Task: estimate the HSE result for an oxygen–indium divacancy in bixbyite indium oxide (space group Ia-3).
Answer: net spin moment (charge -1) 0 μB